DFT results

DFT-r2SCAN predicts that CaFe3ZnAl (space group P2/m) has a min. optical phonon freq. at Γ (imag. as negative) of 129.9 cm^-1.

optB88-vdW predicts that La6AsP3Se2 (space group C2, monoclinic) has an electronic DOS in a window of about ±0.4 eV centered on the Fermi energy of 0.366 states/eV per atom.

HISS predicts that kesterite Ag2ZnSiS4 (under uniaxial strain of -0.8% in the [110] direction) has a min. optical phonon freq. at Γ (imag. as negative) of 41.27 cm^-1.

PET-OMat-S (machine-learned potential) predicts that ordered Pd3Te1.5Se0.5 (space group R3, rhombohedral) has an enthalpy of formation of -0.37 eV per atom.

SOGGA predicts that Pb2AlNbO6 (space group Fm-3m) has a bulk modulus B0 of 188 GPa.

PBEsol+SOC predicts that MgZrAuPd (space group F-43m, cubic) has a V/N of 17.6 Å^3/atom.

PET-OMAD-S+D3(BJ) (machine-learned potential) gives Sr2SCl2 (space group R-3m) a bulk modulus B0 of 28 GPa.

DFT-PBEsol gives In2SnI4 (space group C2/m, monoclinic) a calculated VBM–CBM gap of 1.31 eV.

SevenNet-l3i5 (machine-learned potential) predicts that YGa4BN6 (space group P3m1, trigonal) (remark: without LO-TO splitting) has a highest-frequency Γ mode without LO–TO splitting of 1087 cm^-1.

PET-MAD-S 1.6 (machine-learned potential) gives ZrRhPdAu (space group Pmmm, orthorhombic) a min. optical phonon freq. at Γ (imag. as negative) of 109.4 cm^-1.

DFT-HSE06 predicts that ordered Ga1.5Al0.5NAs (space group Fmm2, orthorhombic) has an electronic DOS in a window of about ±0.2 eV centered on the Fermi energy of 0.079 states/eV per atom.

SG4 predicts that ordered HgS0.5Te0.5 (space group P3m1, trigonal) has a V/N of 29.9 Å^3/atom.